Formula & System & Functional & Remark & Result \\
\hline
F-terminated Si(100)-(2×1) (one F per dimer atom) & etch step (*Si)2(*SiF)SnF + F2(g) → (*Si)(*SiF)SnF2 + *SiF (F2 breaking the Sn-Si back bond; Sn in place of the reacting Si atom), simulation cell of 1.18 nm² & r2SCAN+rVV10 & its k-points omit Γ, so the gap may be too wide & computed pre-reaction bandgap of the thin slab with surface states 1.40 eV; computed E$_{LUMO}$ − E$_{HOMO}$ of the reacted thin slab (surface states counted, any gas product removed) 1.59 eV \\
Ge(110), with one H on each top Ge atom & etch step (*Ge)(*GeH)2GeH → the surface without it + GeH2(g) (GeH2 leaving, with its neighbour's H), 1.36 nm² cell & HSE06-D3(BJ)//r2SCAN+rVV10 & its k-points omit Γ, so the gap may be too wide; the saddle covers only part of the step & computed E$_{gap}$ (thin slab, incl. surface states, TS) 1.09 eV \\
amorphous Si$_2$N$_2$O surface with 1.7 NH$_2$/nm², 3.4 OH/nm² and 3.4 NH/nm² & etch step (*N)(*O)2SiF + HF(g) + NH3(g) → (*N)(*O)SiF2 + *OH + NH3(g) (HF breaking the Si-O back bond, with NH3 as the proton's relay), at the reacting Si, whose initial neighbours F, O, O and N sit at 1.59, 1.62, 1.62 and 1.70 Å, with cleavage of the 1.62 Å bond, lateral cell area 1.18 nm² & HSE06-D3(BJ)//r2SCAN+rVV10 & one patch of a glass that a learned potential made; one site of one small amorphous model; the saddle covers only a later part of the step; the surface is metastable, as it has a lower form & computed E$_{gap}$ (thin slab, incl. surface states, TS) 5.30 eV \\
non-crystalline HfO$_2$ bearing 6.7 surface OH groups per nm² & reaction O-AlMeCl* + H2O → O-AlCl(OH)* + CH4 (co-reactant's ligand exchange; following O-H* + AlMe2Cl → O-AlMeCl* + CH4; the grafted Al is bonded to one O and one OH of the surface), in-plane supercell area of 1.19 nm² & HSE06-D3(BJ)//r2SCAN+rVV10 & one patch of a glass that a learned potential made & computed pre-reaction bandgap of the thin slab with surface states included 5.29 eV; pre-reaction HOMO level of the slab relative to E$_{vac}$ -7.07 eV; lowest unoccupied energy level of the starting slab with respect to vacuum -1.78 eV; computed energy gap of the thin slab including surface states at the reaction's saddle point 5.23 eV; computed thin-slab band gap with surface states for the product surface after any gaseous product has desorbed 5.34 eV; top of the slab's occupied states referenced to vacuum after the step once any gaseous product has left -6.82 eV \\
α-cristobalite SiO2(101) with 4.9 single silanols per nm² & reaction O-Zr(MeCp)2(OMe)* + H2O → O-Zr(MeCp)2(OH)* + MeOH (co-reactant's ligand exchange; following O-H* + Zr(MeCp)2Me(OMe) → O-Zr(MeCp)2(OMe)* + CH4; the grafted Zr is bonded to one O of the surface), 1.63 nm² cell & HSE06-D3(BJ)//r2SCAN+rVV10 & - & computed pre-reaction bandgap of the thin slab with surface states included 4.61 eV; pre-reaction HOMO level of the slab relative to E$_{vac}$ -5.89 eV; lowest unoccupied energy level of the starting slab with respect to vacuum -1.28 eV; computed energy gap of the thin slab including surface states at the reaction's saddle point 5.08 eV; computed thin-slab band gap with surface states for the product surface after any gaseous product has desorbed 5.08 eV; top of the slab's occupied states referenced to vacuum after the step once any gaseous product has left -6.05 eV \\
β-Si$_3$N$_4$(10$\bar{1}$0) (clean surface) & etch step F2(g) → 2 F (each on 1 Si), with the surface's N-Si and N-Si and N-Si parted (F2 breaking its F-F bond), simulation cell of 1.32 nm² & HSE06-D3(BJ)//r2SCAN+rVV10 & - & computed pre-reaction bandgap of the thin slab with surface states 2.73 eV; E$_{HOMO}$ (slab, before reaction, vs. vacuum) -5.69 eV; pre-reaction lowest unoccupied energy level of the slab with respect to vacuum -2.96 eV; computed E$_{gap}$ (thin slab, incl. surface states, products adsorbed) 1.79 eV \\
(110) face of AlAs, otherwise bare & reaction AsH3(g) + Cl* → AsH2* + HCl(g) (exchange with a surface group; the molecule's H atom bonds to the surface group's Cl atom, and the rest of the molecule stays on the surface) at a surface Al atom, with H bound to one As next to the site, in a cell of 1.36 nm² & HSE06-D3(BJ)//r2SCAN+rVV10 & its k-points omit Γ, so the gap may be too wide; the saddle may be that of another motion & computed energy gap of the thin slab including surface states at the reaction's saddle point 2.26 eV \\
diamond(100)-(2×1), with one H on each dimer atom & etch step (*C)2(*CH)CH + H2O(g) → (*C)2CH(OH) + *CH2 (H2O breaking the C-C dimer bond), 1.01 nm² cell & HSE06-D3(BJ)//r2SCAN+rVV10 & its k-points omit Γ, so the gap may be too wide & computed pre-reaction bandgap of the thin slab with surface states 4.62 eV; E$_{HOMO}$ (slab, before reaction, vs. vacuum) -5.11 eV; pre-reaction lowest unoccupied energy level of the slab with respect to vacuum -0.49 eV; computed E$_{gap}$ (thin slab, incl. surface states, products adsorbed) 4.54 eV \\
Y$_2$O$_3$(111) (bixbyite, Ia-3, clean surface) & etch step CH2F2(g) → CH2F (on 1 O and 1 Y) + F (on 3 Y) (CH2F2 breaking its C-F bond), simulation cell of 1.94 nm² & HSE06-D3(BJ)//r2SCAN+rVV10 & - & computed pre-reaction bandgap of the thin slab with surface states 4.36 eV; E$_{HOMO}$ (slab, before reaction, vs. vacuum) -6.38 eV; pre-reaction lowest unoccupied energy level of the slab with respect to vacuum -2.01 eV; computed E$_{gap}$ (thin slab, incl. surface states, TS) 2.35 eV; computed E$_{gap}$ (thin slab, incl. surface states, products adsorbed) 4.38 eV \\
pristine (110) facet of rutile-phase SnO$_2$ & etch step F2(g) → F (on 1 O) + F (on 1 Sn) (F2 breaking its F-F bond), simulation cell of 1.29 nm² & HSE06-D3(BJ)//r2SCAN+rVV10 & sensitive to the slab's thickness & computed pre-reaction bandgap of the thin slab with surface states 2.39 eV; E$_{HOMO}$ (slab, before reaction, vs. vacuum) -8.66 eV; pre-reaction lowest unoccupied energy level of the slab with respect to vacuum -6.28 eV; computed E$_{gap}$ (thin slab, incl. surface states, products adsorbed) 2.36 eV \\
hydroxylated monoclinic ZrO2(001), with 7.5 bridging OH per nm² & reaction O-Zr(C5H5)(NMe2)2* + H2O → O-Zr(C5H5)(NMe2)(OH)* + HNMe2 (co-reactant's ligand exchange; following O-H* + ZrCp(NMe2)3 → O-Zr(C5H5)(NMe2)2* + HNMe2; the grafted Zr is bonded to two O and one OH of the surface), 1.07 nm² cell & HSE06-D3(BJ)//r2SCAN+rVV10 & - & computed pre-reaction bandgap of the thin slab with surface states included 4.03 eV; pre-reaction HOMO level of the slab relative to E$_{vac}$ -5.85 eV; lowest unoccupied energy level of the starting slab with respect to vacuum -1.82 eV; computed energy gap of the thin slab including surface states at the reaction's saddle point 3.85 eV; computed thin-slab band gap with surface states for the product surface after any gaseous product has desorbed 4.08 eV; top of the slab's occupied states referenced to vacuum after the step once any gaseous product has left -6.46 eV \\
unpassivated surface of amorphous InGaZnO$_4$ & etch step COF2(g) → COF (on 1 Ga and 1 O) + F (on 2 Zn), with the surface's O-Ga and In-O formed (COF2 breaking its C-F bond), simulation cell of 1.16 nm² & HSE06-D3(BJ)//r2SCAN+rVV10 & one patch of a glass that a learned potential made; the saddle covers only a later part of the step & computed E$_{gap}$ (thin slab, incl. surface states, TS) 3.04 eV \\
Si0.5Ge0.5(100)-(2×1), with one Cl on each dimer atom & etch step (*Si)GeCl3 + *Ge-Cl → *Si + *Ge + GeCl4(g) (GeCl4 leaving, with a neighbour's Cl; once the site has reacted with 2 Cl2), at the Ge that starts bonded to Cl at 2.18, Cl at 2.18, Cl at 2.19, Cl at 2.78 and Si at 2.53 Å, whose 2.53 Å bond breaks, 1.22 nm² cell & HSE06-D3(BJ)//r2SCAN+rVV10 & includes the strain of a crowded layer; its k-points omit Γ, so the gap may be too wide; one random arrangement of the alloy; the saddle covers only a later part of the step & computed E$_{gap}$ (thin slab, incl. surface states, TS) 1.00 eV \\
GaN(10$\bar{1}$0) surface with one NH$_2$ on every surface Ga atom and one H on every surface N atom & etch step *Ga + *NH2 + HF(g) + HF(g) → *Ga-F + HF(g) + NH3(g) (HF turning NH2 into NH3, with a second HF as the proton's relay), simulation cell of 0.99 nm² & HSE06-D3(BJ)//r2SCAN+rVV10 & - & computed pre-reaction bandgap of the thin slab with surface states 3.57 eV; E$_{HOMO}$ (slab, before reaction, vs. vacuum) -5.73 eV; pre-reaction lowest unoccupied energy level of the slab with respect to vacuum -2.15 eV; computed E$_{LUMO}$ − E$_{HOMO}$ of the reacted thin slab (surface states counted, any gas product removed) 3.58 eV; top of the slab's occupied states relative to vacuum at the end of the step, with any evolved gas removed -6.05 eV; E$_{LUMO}$ of the reacted slab (E$_{vac}$ = 0, any gas product removed) -2.48 eV \\
AlN(10$\bar{1}$0) surface with one OH on every surface Al atom and one H on every surface N atom & etch step *Al + *NH + HF(g) + NH3(g) → *Al-F + *NH-H + NH3(g) (HF splitting its H-F bond over Al and NH, with NH3 as the proton's relay), simulation cell of 0.93 nm² & HSE06-D3(BJ)//r2SCAN+rVV10 & the surface is metastable, as it has a lower form & computed pre-reaction bandgap of the thin slab with surface states 5.85 eV; E$_{HOMO}$ (slab, before reaction, vs. vacuum) -7.55 eV; pre-reaction lowest unoccupied energy level of the slab with respect to vacuum -1.69 eV \\
H-covered diamond(111) & neutral N atom on C's site, in-plane supercell area of 0.88 nm² & HSE06-D3(BJ)//r2SCAN+rVV10 & a carrier lies partly on the slab's underside; a state is metallic, and so sensitive to the k-mesh; includes a rearrangement of the surface; its electronic state is in doubt; its k-points omit Γ, so the gap may be too wide & computed gap of the thin slab with its surface states (with N in the eighth atomic layer) 0.00 eV \\
hydroxylated MgO(111), with 13.1 bridging OH per nm² & reaction O-H* + SiH3(NiPr2) → O-SiH3* + HNiPr2 (first ligand exchange), 0.91 nm² cell & r2SCAN+rVV10 & - & computed pre-reaction bandgap of the thin slab with surface states included 3.23 eV; computed thin-slab band gap with surface states for the product surface after any gaseous product has desorbed 3.27 eV \\
InP(110) (clean surface) & reaction InCl(g) → InCl* (adsorption of a growth species), in-plane supercell area of 1.47 nm² & HSE06-D3(BJ)//r2SCAN+rVV10 & its k-points omit Γ, so the gap may be too wide & computed HOMO–LUMO gap of the slab, surface states included, before adsorption 2.37 eV; HOMO energy of the slab before adsorption vs. vacuum -5.83 eV; E$_{LUMO}$ of the slab before adsorption, referenced to the vacuum level -3.46 eV; computed gap between the highest occupied and lowest unoccupied levels of the slab with the molecule adsorbed 2.25 eV; slab HOMO after adsorption w.r.t. the vacuum level -5.73 eV; E$_{LUMO}$ of the slab after adsorption, referenced to the vacuum level -3.48 eV \\
clean Si(001)-2×1, strained by +1.5% in its plane & neutral As atom on Si's site, 2.44 nm² cell & HSE06-D3(BJ)//r2SCAN+rVV10 & a carrier lies partly on the slab's underside; its electronic state is in doubt; its k-points omit Γ, so the gap may be too wide; the reference's carrier lies at the surface, so it depends on that one's depth & computed gap of the thin slab with its surface states (with As in the third atomic layer (under a dimer row)) 0.31 eV; highest occupied level of the slab (with As in the third atomic layer (under a dimer row), relative to vacuum) -4.96 eV; lowest unoccupied level of the slab (with As in the third atomic layer (under a dimer row), relative to vacuum) -4.65 eV; computed gap of the thin slab with its surface states (with As in the fourth atomic layer (under a dimer row)) 0.28 eV; highest occupied level of the slab (with As in the fourth atomic layer (under a dimer row), relative to vacuum) -4.94 eV; lowest unoccupied level of the slab (with As in the fourth atomic layer (under a dimer row), relative to vacuum) -4.66 eV \\
bare hexagonal La2O3(0001) & etch step COF2(g) → COF (on 1 La and 1 O) + F (on 3 La), with the surface's La-O formed (COF2 breaking its C-F bond), 1.20 nm² cell & HSE06-D3(BJ)//r2SCAN+rVV10 & - & computed pre-reaction bandgap of the thin slab with surface states 5.39 eV; E$_{HOMO}$ (slab, before reaction, vs. vacuum) -6.44 eV; pre-reaction lowest unoccupied energy level of the slab with respect to vacuum -1.05 eV; computed E$_{gap}$ (thin slab, incl. surface states, products adsorbed) 5.24 eV \\